Computed values

In5NiMg [P4/mmm, no. 123] was studied in r²SCAN, where its E_f equals -0.08 eV/atom. CrBaTe3 [Pbcm, no. 57] was studied in r2SCAN+rVV10, where its E_f equals -1.01 eV/atom. BaSrCaSeO6 [F-43m] was studied in r²SCAN, where its E_f equals -2.37 eV/atom. LaMg10Pd2 [Fmmm] was studied in r²SCAN, where its E_f equals -0.28 eV/atom. Sr2MnSb2 [Pnma] was studied in r2SCAN+rVV10, where its E_f equals -1.02 eV/atom. Th2CeN4 [Pbam, no. 55] was studied in r²SCAN, where its E_f equals -1.74 eV/atom. Within r2SCAN+rVV10, C3H8N2O [P21/c] is found to have an E_f of -0.38 eV/atom. VSrKSe4 [P2_1/m, no. 11] was studied in r2SCAN+rVV10, where its E_f equals -1.41 eV/atom. Pb2Ga2S5 [Pbca] was studied in r²SCAN, where its E_f equals -0.78 eV/atom. Ag2Pd8Sc [C2/m, no. 12] was studied in r²SCAN, where its E_f equals -0.35 eV/atom. Within r²SCAN, Mg2InVO6 [R3] is found to have an E_f of -2.50 eV/atom. Within r²SCAN, Ni5Mn [Cmmm, no. 65] is found to have an E_f of -0.13 eV/atom. Within r²SCAN, Pd2SbTe3 [P-3m1, no. 164] is found to have an E_f of -0.31 eV/atom. Within r²SCAN, ZnScGe2 [I4/mmm, no. 139] is found to have an E_f of -0.42 eV/atom. TiRhAu [Cmcm] was studied in r²SCAN, where its E_f equals -0.60 eV/atom. Sc6GeP2Te3 [C2/m, no. 12] was studied in r²SCAN, where its E_f equals -1.45 eV/atom.